amorphous InGaZnO4 (cooled at 3 K/ps), O atom (bonded to 1 Ga and 3 Zn; 3.24 Å from the defect) at an O vacancy (charge +2; the missing O was bonded to 2 Ga and 1 Zn; nearest metals Ga at 1.9 Å, Zn at 1.9 Å, Ga at 2.0 Å, Zn at 3.2 Å and Zn at 3.3 Å) | HSE06 on r2SCAN geometries (remark: such values missed their lab check; a learned potential made the glass) | NQCC C_Q for ¹⁷O: -3.70 MHz
non-crystalline In–Ga–Zn oxide with [In]:[Ga]:[Zn] = 1:1:2, O atom (bonded to 2 In and 1 Ga; 1.81 Å from the defect) at interstitial H (charge +1; as a hydroxyl; nearest metals Zn at 2.3 Å, Zn at 2.6 Å, Zn at 2.6 Å, In at 2.7 Å and In at 2.8 Å) | r²SCAN (remark: such values missed their lab check; a learned potential made the glass) | NQCC C_Q for ¹⁷O: 4.55 MHz | electric-field-gradient (EFG) asymmetry η: 0.68
amorphous In-Zn-O with In:Zn = 2:1, O atom (bonded to 2 In and 1 Zn at 1.99 to 2.15 Å), defect-free, quenched sample 1 | r2SCAN with semicore states (remark: such values missed their lab check; a learned potential made the glass) | NQCC C_Q for ¹⁷O: 5.35 MHz
amorphous Ga₂O₃, O atom (bonded to 3 Ga; 3.80 Å from the defect) at interstitial H (charge -1; as a hydroxyl; nearest metals Ga at 2.4 Å, Ga at 2.4 Å, Ga at 2.5 Å, Ga at 2.8 Å and Ga at 3.2 Å) | HSE06 on r2SCAN geometries (remark: such values missed their lab check; a learned potential made the glass; metals trap two of the electrons, and in HSE06 such forms are almost never as stable as charge +1; includes a lasting rearrangement of the glass) | NQCC C_Q for ¹⁷O: 5.47 MHz